First-principles data

formula	space group	case	functional	remark	surface energy γ [J/m^2]
monoclinic AgOF	#14	(100)-oriented surface	r²SCAN	-	0.19
orthorhombic Y3Co2Ge7	#65	(110)-oriented surface, no spin	r²SCAN	-	1.02
NbCl4	C2/m	(31-2) surface	r2SCAN+rVV10	-	0.24
orthorhombic TiTcB2	#62	(101)-oriented surface	r²SCAN	-	2.76
HfTi5C3	C2/m	(010) surface	r²SCAN	-	2.49
brannerite-type magnesium metavanadate	#12	(001)-oriented surface	r²SCAN	-	0.52
rhombohedral Ga3O3(AsO4)	#160	(01-11)-oriented surface	r²SCAN	may be polar	1.42
trigonal HfTa3C2	#164	(20-21)-oriented surface	r²SCAN	-	2.47